α-alumina, F incorporated on the O sublattice neighboring the H interstitial, net spin 0 μB at charge +2 and 1 μB at charge +1, in a metastable form at charge +2 / HSE06 + one-dimensional multiphonon theory (remark: one charge is never the lowest (negative U); the pair isn't bound at some charges; one vibration describes it poorly; from an extrapolated curve; other routes probably dominate; such values missed their lab check badly, and real capture can be far faster) / direct MPE electron capture cross section at 300 K (initial charge +2): 4.2e-17 cm² / direct MPE electron capture cross section at 150 K (initial charge +2): 7e-17 cm² / direct MPE electron capture cross section at 450 K (initial charge +2): 5.9e-17 cm² / direct multiphonon electron capture coefficient at 300 K for the defect in charge state +2: 8e-10 cm³/s / E_a of the electron capture cross section around 300 K, defect initially in charge state +2: 0.00 eV
4H-silicon carbide, Si-on-C antisite defect neighboring the H interstitial, on the hexagonal site of C, net spin 1 μB at charge 0 and 0 μB at charge -1, in a metastable form at charge -1 / DD-r2SCAN + one-dimensional multiphonon theory with HSE06 coupling (remark: one charge is never the lowest (negative U); other routes probably dominate; such values missed their lab check badly, and real capture can be far faster) / direct NMP hole capture cross section, 300 K, charge state -1: 7e-18 cm²
diamond (carbon), Na at a substitutional site, net spin 1 μB at charge -2 and 0 μB at charge -3 / HSE06 + one-dimensional multiphonon theory (remark: an unsure charge correction; other routes probably dominate; the repulsion is overstated; such values missed their lab check badly, and real capture can be far faster) / direct MPE electron capture cross section at 300 K (initial charge -2): 3.2e-24 cm² / direct MPE electron capture cross section at 450 K (initial charge -2): 5.3e-23 cm² / direct multiphonon electron capture coefficient at 300 K for the defect in charge state -2: 5.4e-17 cm³/s / E_a of the electron capture cross section around 300 K, defect initially in charge state -2: 0.18 eV
HfZrO₄ (HZO) (space group Pc), Y incorporated on the Zr sublattice neighboring the H interstitial, net spin 0 μB at charge 0 and 1 μB at charge -1 / DD-r2SCAN + one-dimensional multiphonon theory with HSE06 coupling (remark: one charge is never the lowest (negative U); from an extrapolated curve; such values missed their lab check badly, and real capture can be far faster) / direct MPE electron capture cross section at 300 K (initial charge 0): 4e-15 cm²
wurtzite AlN (space group P63mc), Mg on Al's site next to interstitial H, net spin 1 μB at charge -1 and 0 μB at charge -2 / DD-r2SCAN + one-dimensional multiphonon theory with HSE06 coupling (remark: one charge is never the lowest (negative U); the pair isn't bound at some charges; from an extrapolated curve; other routes probably dominate; depends on where the coupling is taken; such values missed their lab check badly, and real capture can be far faster) / direct NMP hole capture cross section, 300 K, charge state -2: 1.8e-23 cm²
GaAs (gallium arsenide), Be incorporated on the Ga sublattice neighboring a missing As atom, net spin 1 μB at charge -1 and 0 μB at charge -2 / HISS + one-dimensional multiphonon theory with HSE06 coupling (remark: one charge is never the lowest (negative U); the pair isn't bound at some charges; one vibration describes it poorly; such values missed their lab check badly, and real capture can be far faster) / direct MPE electron capture cross section at 300 K (initial charge -1): 2.3e-16 cm²
monoclinic hafnium oxide, La incorporated on the Hf sublattice neighboring Zr incorporated on the Hf sublattice, net spin 3 μB at charge +2 and 2 μB at charge +1 / HISS + one-dimensional multiphonon theory with HSE06 coupling (remark: the host also self-traps holes; from an extrapolated curve; such values missed their lab check badly, and real capture can be far faster) / direct NMP hole capture cross section, 300 K, charge state +1: 1.7e-17 cm²
wurtzite GaN (space group P63mc), As on N's site next to a vacancy of N, net spin 1 μB at charge +2 and 0 μB at charge +1 / HISS + one-dimensional multiphonon theory with HSE06 coupling (remark: one charge is never the lowest (negative U); from an extrapolated curve; such values missed their lab check badly, and real capture can be far faster) / direct NMP hole capture cross section, 300 K, charge state +1: 1.1e-16 cm²